{"formula": "ordered BaGa0.5Al0.5", "sg": "R3m, rhombohedral", "xc": "optB88-vdW", "remark": "without LO-TO splitting", "highest-frequency Γ mode without LO–TO splitting [cm-1]": 267}
{"formula": "Ag2Tl", "sg": "Cm", "xc": "DFT-PBEsol", "lowest Γ-point phonon frequency excluding acoustic modes (imaginary reported as negative) [cm-1]": 26.31}
{"formula": "Hf2TaIn intermetallic", "sg": "P4/mmm, tetragonal", "xc": "rSCAN", "E_form [eV/atom]": -0.14}
{"formula": "Zr2Si3 (zirconium silicide)", "sg": "Fdd2, orthorhombic", "xc": "PET-OMAD-S (machine-learned potential)", "lowest Γ-point phonon frequency excluding acoustic modes (imaginary reported as negative) [cm-1]": 123.9}
{"formula": "WRuIr2", "sg": "I-4m2", "xc": "DFT-r2SCAN", "lowest Γ-point phonon frequency excluding acoustic modes (imaginary reported as negative) [cm-1]": 114.9}
{"formula": "FrPtClF5", "sg": "Cm, monoclinic", "xc": "DFT-r2SCAN", "B0 [GPa]": 11}
{"formula": "CsGaGeBrCl5", "sg": "P1, triclinic", "case": "on the lattice of RbGaGeBrCl5", "xc": "DFT-PBEsol", "mean nearest-neighbor separation [Å]": 2.496, "avg. NN distance at the Cs site (7 neighbors) [Å]": 3.422}
{"formula": "TiPd2Sn", "sg": "P4/mmm", "xc": "DFT-PBEsol", "orientation-averaged ρλ product [10⁻¹⁶ Ω m²]": 17.05, "product of resistivity and electron mean free path in the ab plane [10⁻¹⁶ Ω m²]": 13.43, "product of resistivity and electron mean free path along the c direction [10⁻¹⁶ Ω m²]": 37.02, "Poisson's ratio νH in the Hill approximation": 0.383, "longitudinal sound velocity vl (polycrystalline) [km/s]": 4.537, "polycrystalline transverse sound velocity [km/s]": 1.974}
{"formula": "GaAl2As2Sb", "sg": "I-4m2, tetragonal", "case": "+2.25% uniaxial strain along [100], other dimensions held", "xc": "DFT-r2SCAN", "theoretical energy gap [eV]": 1.09}
{"formula": "Cs2H2FCl3", "sg": "Fmm2, orthorhombic", "xc": "optB88-vdW", "theoretical direct band gap [eV]": 5.022}
{"formula": "3R-MoSe2", "sg": "R3m", "case": "+0.5% uniaxial strain along [1-100]", "xc": "rVV10", "strain energy Es [meV atom⁻¹]": 0.239, "stress along the uniaxial loading direction (positive for tension) [GPa]": 0.719}
{"formula": "CsMgAgTe2 (cesium magnesium silver telluride)", "sg": "I-4m2, tetragonal", "xc": "r2SCAN0", "theoretical energy gap [eV]": 3.47}
{"formula": "calcium fluoride", "sg": "P4_2/mnm, tetragonal", "xc": "HSE06+BSE", "electron–hole binding energy of the lowest direct excitonic state [eV]": 1.767, "index of refraction at 589 nm (excitons included)": 1.522, "expt.": "CaF2 (Fm-3m): exciton binding energy 1 eV (single crystal, from exciton peak to conduction band bottom, spectra accuracy about 0.6 eV, X-ray emission/quantum yield spectra); CaF2 (fluorite, Fm-3m): refractive index 1.434 (visible light)"}
{"formula": "ScLaRu2Sn2 intermetallic", "sg": "P4mm, tetragonal", "xc": "DFT-PBEsol", "lowest Γ-point phonon frequency excluding acoustic modes (imaginary reported as negative) [cm-1]": 84.13, "phonon-limited basal-plane resistivity at 300 K [μΩ cm]": 48.72, "c-axis electron-phonon resistivity at 300 K [μΩ cm]": 77.95, "electron-phonon coupling constant λ": 0.352, "electron mean free path at 300 K [nm]": 4.426}
{"formula": "Sn4O (tin oxide)", "sg": "Pm-3m, cubic", "xc": "MACE-MPA-0 (machine-learned potential)", "remark": "without LO-TO splitting", "highest-frequency Γ mode without LO–TO splitting [cm-1]": 101}
{"formula": "Ag2O3", "sg": "Fdd2", "case": "-3% biaxial strain in the (100) plane", "xc": "DFT-PBEsol", "strain energy Es [meV atom⁻¹]": 11.98, "average in-plane stress (σxx + σyy)/2 (tensile > 0) [GPa]": -5.329}